Calculations on Sc3CoRh2Pt6 (space group C2/m, monoclinic) (-3.6% biaxial strain in the (001) plane, other dimensions held) with DFT (PBEsol) yield a net moment of 0.07 μB/atom.

With MACE-MPA-0+D3(BJ) (machine-learned potential), we obtain for Ga2TeSe (space group P-3m1, trigonal) (P-3m1 order with 17% unlike pairs) an energy of formation of -0.45 eV/atom.

With rVV10, we obtain for C8H20Cu2I2N4S4 (space group P-1, triclinic) (+1.5% biaxial strain in the (010) plane) (remark: doubtful: the cell isn't fully relaxed) an energy relative to the unstrained cell of 0.323 meV/atom and a mean in-plane stress, positive in tension of 0.302 GPa.

Calculations on C3FBrTe3 (space group P21/c) (at 4 GPa) with rVV10 yield a volume of 20.9 Å³/atom.